Calculated properties

amorphous Ga-Zn-O with Ga:Zn = 5:1, Ga atom (bonded to 4 O; 2.37 Å from the defect) at two interstitial H from a split H2 (charge 0; as one H on metal and a hydroxyl; the metals nearest to either H are Ga at 1.6 Å, Ga at 2.4 Å, Ga at 2.5 Å, Zn at 2.8 Å and Ga at 3.0 Å) by HSE06 on r2SCAN geometries (remark: such values missed their lab check; a learned potential made the glass) → quadrupole coupling C_Q of ⁷¹Ga 12.4 MHz
amorphous multicomponent oxide with In, Ga and Zn cations in a mole ratio of 1:2:1, Ga atom (bonded to 4 O; 3.41 Å from the defect) at an O vacancy holding two H (charge 0; as two H on metals; the missing O was bonded to 2 In, 1 Ga and 1 Zn; nearest metals Zn at 2.1 Å, In at 2.2 Å, Ga at 2.3 Å, In at 2.4 Å and In at 3.3 Å) by r2SCAN (remark: such values missed their lab check; a learned potential made the glass) → quadrupole coupling C_Q of ⁷¹Ga 14.7 MHz, field-gradient asymmetry η 0.66
amorphous Ga-Zn-O with Ga:Zn = 1:1, Ga atom (bonded to 4 O; 3.97 Å from the defect) at interstitial H (charge -1; as a hydroxyl; nearest metals Zn at 2.3 Å, Zn at 2.5 Å, Zn at 2.6 Å, Zn at 2.6 Å and Ga at 2.8 Å) by LAK on r2SCAN geometries (remark: such values missed their lab check; a learned potential made the glass; metals trap two of the electrons) → quadrupole coupling C_Q of ⁷¹Ga -8.3 MHz
amorphous Ga2O3, Ga atom (with a share of the trapped electrons; neighbours O at 1.90, 1.94 and 2.01 Å; H at 2.07 Å; nearest metal Ga at 2.49 Å; 1.44 Å from the defect) at an O vacancy holding one H (charge -1; as H on metal; the missing O was bonded to 3 Ga; nearest metals Ga at 1.4 Å, Ga at 1.7 Å, Ga at 2.1 Å, Ga at 3.1 Å and Ga at 3.5 Å) by LAK on r2SCAN geometries (remark: such values missed their lab check; a learned potential made the glass; metals trap two of the electrons) → quadrupole coupling C_Q of ⁷¹Ga -28.3 MHz, field-gradient asymmetry η 0.43
amorphous In-Ga-O with In:Ga = 1:2, Ga atom (bonded to 5 O; 3.97 Å from the defect) at interstitial H (charge -1; as H on metal; nearest metals Ga at 1.6 Å, In at 1.9 Å, Ga at 2.9 Å, Ga at 3.3 Å and In at 3.6 Å) by r2SCAN (remark: such values missed their lab check; a learned potential made the glass; usually not the lowest form at this charge) → quadrupole coupling C_Q of ⁷¹Ga 12.8 MHz, field-gradient asymmetry η 0.49
amorphous Ga-Zn-O with Ga:Zn = 2:1, Ga atom (bonded to 4 O; to 5 O without the defect; 3.42 Å from the defect) at an O vacancy (charge +2; the missing O was bonded to 2 Ga and 1 Zn; nearest metals Ga at 2.3 Å, Ga at 2.5 Å, Ga at 2.6 Å, Zn at 3.1 Å and Ga at 3.4 Å) by r2SCAN (remark: such values missed their lab check; a learned potential made the glass) → quadrupole coupling C_Q of ⁷¹Ga 13.9 MHz, field-gradient asymmetry η 0.75
amorphous multicomponent oxide with In, Ga and Zn cations in a mole ratio of 1:4:1, Ga atom (bonded to 4 O; 3.92 Å from the defect) at an O vacancy holding one H (charge +1; as H on metal; the missing O was bonded to 2 Ga and 1 Zn; nearest metals Ga at 1.9 Å, Ga at 1.9 Å, Zn at 2.3 Å, Zn at 3.6 Å and Zn at 3.7 Å) by LAK on r2SCAN geometries (remark: such values missed their lab check; a learned potential made the glass; the sign means little, as η is near 1) → quadrupole coupling C_Q of ⁷¹Ga -24.9 MHz
amorphous multicomponent oxide with In, Ga and Zn cations in a mole ratio of 2:3:1, Ga atom (neighbours O at 1.82, 1.91 and 1.92 Å; H at 1.61 Å; nearest metal Ga at 2.87 Å; 1.62 Å from the defect) at an O vacancy holding one H (charge +1; as H on metal; the missing O was bonded to 2 Ga and 1 Zn; nearest metals Ga at 1.7 Å, Ga at 1.7 Å, Zn at 2.6 Å, Ga at 3.5 Å and Zn at 3.5 Å) by r2SCAN (remark: such values missed their lab check; a learned potential made the glass; includes a lasting rearrangement of the glass) → quadrupole coupling C_Q of ⁷¹Ga -16.4 MHz, field-gradient asymmetry η 0.83